Task: estimate the r2SCAN+rVV10 result for a surface Si atom (bonded to 4 O, and to F of the adsorbate; 3.3 Å below the adsorbate-free surface's top heavy atom) beside adsorbed atomic F on am-SiO2 with a surface concentration of 4.1 Si-CH3 moieties per nm² (0.69 nm⁻² coverage) (remark: one small patch, and a learned potential made the glass; at best metastable, as a reacted form is lower).
Answer: shortest Si–O bond length 1.64 Å, max. Si-O bond distance 1.77 Å and Si(surface)-F(adsorbate) bond distance 1.60 Å